Computed values

α-cristobalite SiO<sub>2</sub>(101) with a surface OCH<sub>3</sub> density of 4.9 nm⁻², reaction Mo(CO)6 → Mo(CO)5* + CO, A = 1.63 nm² per cell by optB88-vdW//r2SCAN+rVV10 (remark: r2SCAN+rVV10 missed its lab check on barriers) => ΔE<sub>TS</sub> (vs. separated reactants) 0.69 eV
pristine TiN(100), bis(ethylcyclopentadienyl)ruthenium adsorbed on a full inhibitor layer of (dimethylamino)dimethyl(octyl)silane (bound by SiMe2(nOct)(NMe2) → SiC12H28N* + ½ H2; 1.1 per nm²), less one molecule per cell,, A = 1.78 nm² per cell by transition-state theory on rev-vdW-DF2//r2SCAN+rVV10 (remark: not checked against measurements; its electronic state is in doubt; with estimated vibrations) => Arrhenius desorption activation energy of the intact molecule at 250 °C 0.98 eV, common logarithm of k<sub>des</sub> in s⁻¹ for the molecularly adsorbed species leaving intact at 150 °C 6.6, common logarithm of k<sub>des</sub> in s⁻¹ for the molecularly adsorbed species leaving intact at 250 °C 8.8, common logarithm of k<sub>des</sub> in s⁻¹ for the molecularly adsorbed species leaving intact at 350 °C 10.3
amorphous HfO<sub>2</sub> slab terminated by 6.7 F per nm², reaction Ru(dmbd)(CO)3 → Ru(dmbd)(CO)2* + CO (Ru(dmbd)(CO)3 = tricarbonyl(2,3-dimethylbutadiene)ruthenium), supercell area 1.19 nm², p<sub>gas</sub> = 10 Pa by transition-state theory on HSE06-D3(BJ)//r2SCAN+rVV10 (remark: not checked against measurements; one patch of a glass that a learned potential made; the slab has a lower form) => Arrhenius activation energy of the gaseous product's desorption step, 250 °C 0.38 eV, log10(k<sub>des</sub>/s⁻¹) of the gaseous product at 250 °C 12.0
clean W(110), reaction Mo(C6H6)2 → C12H11Mo* + H* (by C-H scission) at a full inhibitor layer of butanethiol (bound by BuSH → C4H9S* + ½ H2; 6.1 per nm²), less one molecule per cell,, A = 1.48 nm² per cell by r2SCAN+rVV10 (remark: not checked against measurements; a structure isn't fully relaxed; the inhibitors move aside, over an unknown barrier; the reference layer relaxed to a lower form) => final-state energy with products adsorbed, relative to reactants at infinite separation 0.57 eV
clean Cu(100), reaction MoCl5 → MoCl5* (between the inhibitors) at a full inhibitor layer of butanethiol (bound by BuSH → C4H9S* + ½ H2; 5.9 per nm²), less one molecule per cell,, A = 1.01 nm² per cell by optB88-vdW//r2SCAN+rVV10 (remark: not checked against measurements; the adsorbed precursor is ionized, so this holds only at about one per cell; the inhibitors move aside, over an unknown barrier; the reference layer relaxed to a lower form; the top may be a constrained point on the way into the layer) => ΔE‡ (from the adsorbed state) 0.44 eV
bare Ru(0001), reaction HfCl4 → HfCl3* + Cl* at a full inhibitor layer of butyltrihydroxysilane (bound by Si(nBu)(OH)3 → SiC4H11O3* + ½ H2; 5.1 per nm²), less one molecule per cell,, 1.57 nm² cell, gas at 10 Pa by transition-state theory on r2SCAN+rVV10 (remark: not checked against measurements; from a constrained structure, not a true saddle; the rate leaves out the wait in a deeper state, so may be far too fast; the reference layer relaxed to a lower form; the top may be a constrained point on the way into the layer; with estimated vibrations) => log₁₀ of the net reaction rate per surface site (s⁻¹) at 150 °C, side reactions ignored -2.5, log₁₀ of the net reaction rate per surface site (s⁻¹) at 250 °C, side reactions ignored -2.1, log₁₀ of the net reaction rate per surface site (s⁻¹) at 350 °C, side reactions ignored -1.8